{"formula": "ZrTiV2N4", "sg": "R-3m", "xc": "SevenNet-0 (machine-learned potential)", "formation energy from the elements [eV per atom]": -1.33}
{"formula": "hexagonal Ti₃Rh₂In₃", "sg": "No. 189", "case": "neutral V_In center, 24-atom host supercell", "xc": "HSE06", "density of states N(E) averaged over approximately E_F ± 0.4 eV [states/eV per atom]": 0.449}